First-principles data

formula & method & remark & reaction energy E_rxn, non-interacting separate adsorbates [eV] \\
\hline
Langmuir–Hinshelwood step RhCl2* + H* → RhCl* + HCl* on the Si termination of RhSi(011) (structure type MnP, lattice constants b < a < c) & rev-vdW-DF2 & this method puts whole depositions too far uphill & 0.89 \\